DFT results

Within one-shot HSE06 on r²SCAN+rVV10 orbitals and geometries, a free-standing (112) slab of tetragonal (P42/nmc) HfO2 with 8 cation layers (indexed with a = 3.6 Å, b = 3.6 Å, c = 5.2 Å, no adsorbates) (remark: not checked against measurements; it may have no barrier to the lower form; only metastable; the k-mesh can miss a band edge) is found to have an EA (bulk band edge, higher-vacuum-level surface) of 0.64 eV and an Eea relative to the bulk conduction-band edge (face with the lower vacuum energy) of 0.61 eV.